Calculated properties

When the (111) facet of antifluorite Rb2S (film thickness 4.5 Å) is calculated with r2SCAN, the average nearest-neighbor distance ⟨dNN⟩ is 3.372 Å, the geometric slab thickness excluding atomic radii is 2.280 Å and the shortest interatomic distance is 3.372 Å.
We ran PBE on the (001) facet of alpha-Fe (film thickness 4.3 Å) and found that its work function is 3.8 eV. As measured, the (001) surface of Fe (Im-3m) has a work function of 4.68 eV (bcc, single crystal, (001) face).
We ran PBEsol on the (11-20) facet of hexagonal MoRh [P-6m2, no. 187] (film thickness 6.9 Å) and found that its average DOS within approximately ±0.2 eV of the Fermi level is 1.234 states/eV per atom.
When In3GaAlSb5 [Pm] is calculated with HSE06 (remark: doubtful: it includes the strain energy of another functional's geometry), the alloy formation enthalpy from the Cm parent compounds Ga4AlSb5 and In4AlSb5 is 7.211 meV atom⁻¹.
We ran PBEsol on Ti5Si3 [P63/mcm] and found that its average DOS within approximately ±0.4 eV of the Fermi level is 0.687 states/eV per atom.
When rhombohedral RuNiGe4 [R-3m, no. 166] is calculated with PBEsol, the mean atomic volume is 16 Å³/atom.
We ran MACE-MPA-0 (machine-learned potential) on the (100) facet of argutite (GeO2) (film thickness 20.1 Å) and found that its surface energy σ is 0.9 J m-2.
We ran PET-OMat-S+D3(BJ) (machine-learned potential) on monoclinic Sb4Se3Te2S [Pm, no. 6] and found that its formation energy from the elements is -0.2 eV atom⁻¹.
When N substituting for O in calcite-type GaBO3 [R-3c] (16.7% N) is calculated with HSE06@PBE, the theoretical E_LUMO − E_HOMO is 2.680 eV, the cell spin magnetic moment is 1 μ_B and the maximum local spin moment is 0.299 μ_B.
We ran PBEsol on the (001) facet of NaCl-type InAs (film thickness 11.3 Å) and found that its average DOS within approximately ±0.2 eV of the Fermi level is 0.497 states/eV per atom.
When the (11-20) facet of trigonal Sc2GaAlN4 [P3m1, no. 156] (film thickness 8.3 Å) is calculated with PBEsol, the surface energy σ is 1.5 J m-2.
When a N substitutional on O in rutile-type SiO2 (25% N doping) is calculated with mBJ, the cell spin magnetic moment is 1 μ_B and the maximum local spin moment is 0.644 μ_B.
We ran SevenNet-l3i5 (machine-learned potential) on rhombohedral Ca3La3Cd2 [R-3m, no. 166] and found that its incompressibility is 24 GPa.
When neutral H at an interstitial site in tetragonal Mg4SnSi3N8 [P-4, no. 81] (supercell size: 32 atoms, reference: pure elements) is calculated with MACE-MPA-0 (machine-learned potential), the formation enthalpy is 0.7 eV.
We ran PBE on a N substitutional on O (next to 1 Ir and 2 Pt) in tetragonal IrPtO4 [P-421m, no. 113] (1 in every 16 substituted) and found that its a is 4.573 Å, its unit-cell parameter c is 6.380 Å, its average of the 3 shortest interatomic distances from the doping site is 1.947 Å and its lattice volume change on a per-atom basis is -0.129 %.
When the (010) facet of monoclinic AgBi2S3Br [P21/m, no. 11] (film thickness 4.0 Å) is calculated with PBE+D3(BJ), the CBM depth below vacuum is 4.0 eV.